Computed values

ordered GaSb$_{0.75}$As$_{0.25}$ in #215 by r2SCAN+rVV10 → electron band mass 0.14 mₑ
Cs$_{3}$K$_{2}$CuSb$_{2}$ in #166 by r2SCAN+SOC → magnitude of the valence-band spin splitting 0.00 meV, k-linear spin-splitting coefficient of the valence band 0.00 eV Å, spin-splitting energy ΔE (CB) 0.00 meV, conduction-band spin-splitting coefficient α 0.00 eV Å
Mn$_{4}$(C$_{2}$O$_{4}$)(PO$_{4}$)$_{2}$·2H$_{2}$O in #14 by r2SCAN+U+rVV10 → bulk elastic modulus 67 GPa
C$_{25}$H$_{32}$N$_{2}$O$_{7}$ in #1 by r2SCAN+rVV10 → cell volume per atom 8.7 A^3/atom
BaGd$_{2}$ZnO$_{5}$ in #62 by r2SCAN meta-GGA → Zn 3d electron count per atom (filled states) 9.9, band center ε_3d − E$_{VBM}$ of occupied Zn states -5.13 eV, O 2p electron count per atom (filled states) 5.1, band center ε_2p − E$_{VBM}$ of occupied O states -2.05 eV
CaFe$_{2}$(P$_{2}$O$_{7}$)$_{2}$ in #2 by r2SCAN+U → mean Bader charge on calcium atoms 1.71 e, mean Bader charge on iron atoms 2.07 e, mean Bader charge on phosphorus atoms 3.89 e, mean Bader charge on oxygen atoms -1.53 e
Y$_{6}$Sn$_{2}$TeSe$_{3}$ in #12 by HSE06 hybrid DFT → bandgap calculated with spin–orbit coupling (SOC) 0.00 eV
PI3 in P-31m by r2SCAN+rVV10 → electron effective mass in the ab plane 0.75 mₑ, electron effective mass along c 1.1 mₑ